Computed values

According to PBE, ordered HfGe0.5Si0.5O4 (I-4m2) (on the lattice of Hf2SnSiO8) has a mean nearest-neighbour (NN) spacing of 1.805 Å and an average distance from the Ge site to its 4 nearest neighbors of 1.789 Å.
At the LDA level, cubic NaGeI3 shows a cell volume per atom of 37.6 Å^3/atom.
At the PBEsol level, Ru2PtAgAl (I4mm) (+3% uniaxial strain along [110]) (remark: doubtful) shows a strain energy of 6.812 meV/atom.
At the MS2 level, Ag2SiF6 (Fm-3m) shows a ΔEf of -2.02 eV/atom.